| Crystal | Space group | Functional | Remark | Energy of formation [eV per atom] |
|---|---|---|---|---|
| In2TiSc5N2 | I4/mmm, #139 | r²SCAN | - | -1.22 |
| InLiTe2 | P-3m1, #164 | LDA | - | -0.54 |
| Al2GaIn2As5 | I-4m2, #119 | PBEsol | - | -0.30 |
| AlPd2Fe2 | R-3m, #166 | PBEsol | - | -0.28 |
| Nb4MoAl | P4/mmm | LDA | - | -0.12 |
| Si2GeO6 | Cc, #9 | r2SCAN+D3(BJ)-ATM | doubtful: it includes the strain energy of another functional's geometry | -2.61 |
| Ga2Al2NSb3 | R3m | r²SCAN | - | -0.01 |
| SnZn2GeO6 | R3, #146 | r²SCAN | - | -1.73 |